First-principles data

When VRhGa₂ [P4/nmm, #129] is calculated with r²SCAN, the calculated VBM–CBM gap is 0.0 eV. When Na₂₁CaZr₁₂O₃₅(NO₂) [Pm, #6] is calculated with HSE06, the calculated VBM–CBM gap is 4.3 eV. We ran HSE06 on LiZn₂ScS₄ [P3m1, #156] and found that its calculated VBM–CBM gap is 2.6 eV. We ran r²SCAN on CaScCF [I4₁/a, #88] and found that its calculated VBM–CBM gap is 1.2 eV. We ran HSE06 on FeVO₃ [R32, #155] and found that its calculated VBM–CBM gap is 2.0 eV. We ran HSE06 with spin-orbit coupling on Ba4Ag2PbBi2Te6 [R-3m] and found that its calculated VBM–CBM gap is 0.4 eV. When K2NiC25N(PF6)F4 [P1] is calculated with HSE06, the calculated VBM–CBM gap is 0.3 eV. We ran DD-r²SCANH with spin-orbit coupling on Sr₂Be₃Sc₂B₂O₁₁ [I4̄m2, #119] and found that its calculated VBM–CBM gap is 7.3 eV.